DFT results

the reaction MoOBr4* → MoOBr3* + Br* on Mo(111) | harmonic transition-state theory on optB88-vdW//rev-vdW-DF2 (remark: the same calculation in rev-vdW-DF2 missed its lab check on barriers; no saddle, as the path falls straight to the products; a reactant or product has no intact minimum; further bonds break past the saddle) | 300 °C reverse rate constant per site at unit coverages, log10(k/s⁻¹): 9.0
the reaction Ru(acac)3* → Ru(acac)2* + acac* on Ru(10-11), acac: acetylacetonate | harmonic transition-state theory on optB88-vdW//rev-vdW-DF2 (remark: the same calculation in rev-vdW-DF2 missed its lab check on barriers) | 300 °C reverse rate constant per site at unit coverages, log10(k/s⁻¹): 3.8 | log10 of the reaction probability per incident gas molecule at 300 °C: 0.0
reaction (Cp)* → cyclo[CCHCHCHCH]* + H* on Si-terminated tetragonal MoSi2(112) | harmonic transition-state theory on rev-vdW-DF2 (remark: this method missed its lab check on barriers) | 300 °C reverse rate constant per site at unit coverages, log10(k/s⁻¹): 0.1